Simulation summary

Q: What does SCAN give for a freestanding sheet of Mn2AsPS6 (biaxially strained in plane by +3%) (remark: doubtful)?
A: The E_vac − E_VBM is 6.0 eV.

Task: estimate the DFT (LDA) result for a sheet of MoTe2.
Answer: E_vac − E_VBM 5.2 eV

Q: What does DFT-PBE give for a freestanding sheet of SnPtS4 (biaxially strained in plane by +3.6%)?
A: The E_vac − E_VBM is 6.3 eV.

Task: estimate the DFT-PBEsol result for a freestanding sheet of SnPt2Te6.
Answer: E_vac − E_VBM 4.7 eV

Task: estimate the DFT-PBEsol result for a freestanding sheet of MnBi2Se4.
Answer: E_vac − E_VBM 5.1 eV

Q: What does DFT-PBEsol give for a freestanding sheet of AlI3 (aluminium iodide)?
A: The E_vac − E_VBM is 6.2 eV.

Task: estimate the DFT-PBE result for a sheet of In2TeSe (+2% biaxial strain in its plane) (remark: doubtful).
Answer: E_vac − E_VBM 5.4 eV

Q: What does DFT-r2SCAN give for a sheet of BiSbCl6?
A: The E_vac − E_VBM is 7.3 eV.